DFT results

Calculations on the neutral Se_i defect in HfZr3Se6Te2 (P3m1) (36-atom supercell, referenced to the pure elements) with r2SCAN+D3(BJ) yield an energy of formation of 1.60 eV.
With r2SCAN+rVV10, we obtain for AuSn (Pnma) a DOS near EF (about ±0.2 eV) of 0.434 states/eV per atom.
Calculations on the neutral V_Cu defect (9-fold site) in AgCu2Al (P4mm) (32-atom supercell, referenced to the pure elements) with HSE06 hybrid DFT (remark: doubtful: it includes the strain energy of another functional's geometry) yield an energy of formation of 0.74 eV.
With BEEF-vdW, we obtain for a CaMgTaN3(100) slab (P2_1/m) (11.5 Å thick film) (remark: doubtful: it includes the strain energy of another functional's geometry) a surface energy per unit area of 2.04 J/m².
With MACE-MPA-0 (machine-learned potential), we obtain for an Y3PtAu2In3(10-10) slab (P-62m) (6.6 Å thick film) a surface energy per unit area of 1.07 J/m².
With HSE06 hybrid DFT, we obtain for Ag2Au7Cu (Pm) a DOS near EF (about ±0.4 eV) of 0.213 states/eV per atom.
With SCAN, we obtain for KCrS2 (P-3m1) a net magnetic moment μ of 0.75 μB/atom.
Calculations on a Ti3CoSi2(100) slab (Pnnm) (12.6 Å thick film) with GGA-PBEsol yield a work function φ of 4.20 eV.
Calculations on Li4SO3H4 (Pm) with GGA-PBEsol yield a one-third of the trace of the high-frequency dielectric tensor of 2.908 and a long-wavelength refractive index n∞ averaged over polarisation directions of 1.705.
Calculations on the Ba_Sr defect in strontium disilicide (SrSi2) (R-3m) (sublattice concentration 1/8) with GGA-PBEsol yield an a of 3.940 Å, a c of 31.82 Å, an average distance from the dopant site to its 7 nearest neighbors of 3.244 Å and a relative change in mean atomic volume of 1.264 %.
Calculations on Sn2Si5C6Ge (R3m) with r2SCAN meta-GGA yield a DOS near EF (about ±0.4 eV) of 0.084 states/eV per atom.
Calculations on Y4SiSbTe2 (P2/m) with vdW-DF-cx yield a DOS near EF (about ±0.4 eV) of 0.287 states/eV per atom.
Calculations on a two-dimensional (2D) nanosheet of TiV2Se6 (C2/m) (1 ML) with rVV10 yield a work function φ of 5.34 eV.
With GGA-PBEsol, we obtain for a neutral Cu vacancy in K3Cu3P2 (R-3m) (32-atom cell) (remark: doubtful) a M_tot per cell of 0.400 Bohr magnetons and a highest spin moment of any atom of 0.045 Bohr magnetons.
With DFT-LDA, we obtain for Pb5Cd2Se2Te5 (Cm) a computed largest energy gap near the Fermi level of 0.248 eV and a computed energy gap between occupied and unoccupied states of 0.248 eV.
With PBEsol0, we obtain for a neutral Te vacancy (next to 3 Cd and 1 Hg) in Cd3HgSe2Te2 (Pm) (32-atom cell) a computed largest energy gap near the Fermi level of 1.969 eV and a computed energy gap between occupied and unoccupied states of 1.969 eV.